crystal, symmetry, case, method, remark, result
In5P4Sb, I-4m2, -, r2SCAN meta-GGA, without LO-TO splitting, highest zone-center phonon frequency 321 cm-1
monoclinic CdHgSeS, "Cc, monoclinic", -, r2SCAN meta-GGA, -, mean electron effective mass 0.05 m_e
rhombohedral Rb3YCl6, "R-3, rhombohedral", -, HSE06 hybrid DFT, without LO-TO splitting, highest zone-center phonon frequency 261 cm-1
Heusler FeCo2Ge, Fm-3m, -1.2% uniaxial strain along [110], r2SCAN meta-GGA, -, volume 11.5 Å³/atom
MgCd2ZnS4, P-42m, on the lattice of MgCd2ZnSe4, HSE06 hybrid DFT, -, calculated band gap 2.38 eV
orthorhombic Ba2CuO3, "Immm, orthorhombic", -0.5% uniaxial strain along [001], PET-MAD-S 1.6 (machine-learned potential), -, "energy relative to the unstrained cell 0.142 meV/atom; uniaxial stress, positive in tension -0.549 GPa"
tetragonal Pd2Ni4ZnCd5, "I4/mmm, tetragonal", -, r²SCAN-L, -, volume 15.3 Å³/atom
trigonal MgCrTeO6, "P312, trigonal", -, r2SCAN meta-GGA, without LO-TO splitting, highest zone-center phonon frequency 692 cm-1
trigonal Ba2SrAs2, "P-3m1, trigonal", -, r2SCAN meta-GGA, -, hole mass (harmonic mean over directions) 0.425 m_e; shear modulus (Hill average) 12.80 GPa; Young's modulus (Hill average) 34.02 GPa; elastic constant C11 53.13 GPa; elastic constant C12 30.66 GPa; elastic constant C13 23.59 GPa
BaMgCu, P4/nmm, on the lattice of BaMgAu, HISS, doubtful: it relaxed to a cell whose proportions differ from the given one's by over 8%; without LO-TO splitting, highest zone-center phonon frequency 208 cm-1
tetragonal KHI2, "I4/mcm, tetragonal", -1.5% biaxial strain in the (001) plane, PBEsol+D3(BJ), -, volume 30.1 Å³/atom
Mo4S7Te, R3m, -, r²SCAN+SOC, -, density of states within about 0.4 eV of the Fermi level 0.593 states/eV per atom
Ba3Ca2SnS6, C2, -, MACE-MPA-0 (machine-learned potential), -, lowest optical phonon at the zone centre (negative if imaginary) 51.90 cm⁻¹
pyrochlore Lu2Hf2O7, Fd-3m, -, r²SCAN+D3(BJ)-ATM, -, volume 12.6 Å³/atom
orthorhombic Pb3ZnSSe3, "Amm2, orthorhombic", -, LDA (VWN), -, calculated band gap 0.47 eV
trigonal GaAl5As5Sb, "P3m1, trigonal", -, DFT-LDA, -, volume 23.3 Å³/atom
cubic strontium aluminum niobate (Sr2AlNbO6), "Fm-3m, cubic", -, DFT-LDA, -, mean electronic relative permittivity 4.642; long-wavelength refractive index (mean over directions) 2.155; birefringence (extraordinary less ordinary index) 0.000
tetragonal HfAsSb, "P4/nmm, tetragonal", -, WC, -, calculated band gap 0.00 eV
tetragonal La2YCd, "P4/mmm, tetragonal", -, DFT (PBEsol), -, bulk modulus 42 GPa
HfZrZnIn, I4/mmm, at 15 GPa, r2SCAN meta-GGA, without LO-TO splitting, highest zone-center phonon frequency 242 cm-1
hexagonal MgTiAu2, "P6_3/mmc, hexagonal", -, HSE06 hybrid DFT, -, density of states within about 0.2 eV of the Fermi level 0.369 states/eV per atom
BaAl2Se4, I4/m, -, HSE06 hybrid DFT, -, calculated band gap 3.72 eV
monoclinic K2MgZn2Se4, "C2/m, monoclinic", -, r²SCAN-L, -, formation energy -1.13 eV/atom
tetragonal Ba4Ge3O10, "I4/mmm, tetragonal", +0.75% uniaxial strain along [110], SCAN, -, calculated smallest direct gap 1.223 eV
orthorhombic Ag4Si, "Cmmm, orthorhombic", on the lattice of Pd4Si, r2SCAN meta-GGA, -, electron-phonon coupling constant λ 0.289; electrons' mean free path at 300 K 16.16 nm
ScMo5, Cmmm, -, PET-OMAD-S (machine-learned potential), -, volume 15.8 Å³/atom
orthorhombic BaSrBeAs2, "Cmc2_1, orthorhombic", -, PET-OMat-S (machine-learned potential), -, bulk modulus 37 GPa
tetragonal Mg3Ti4Al, "P4/mmm, tetragonal", on the lattice of Mg3Sc4Al, mBEEF, -, net magnetic moment 0.82 μB/atom
orthorhombic ordered Ba0.25Sr0.75S, "Cmmm, orthorhombic", -, HSE06 hybrid DFT, -, hole mass (harmonic mean over directions) 0.545 m_e
cubic TiNb3CN3, "Pm-3m, cubic", -, LAK, doubtful, density of states within about 0.2 eV of the Fermi level 0.510 states/eV per atom
cubic Ni3SnN, "Pm-3m, cubic", "+3% biaxial strain in the (111) plane, other dimensions held", MACE-MPA-0 (machine-learned potential), -, lowest optical phonon at the zone centre (negative if imaginary) 13.01 cm⁻¹
orthorhombic AlTaW4, "Cmmm, orthorhombic", -, EAM (force field), -, volume 16.6 Å³/atom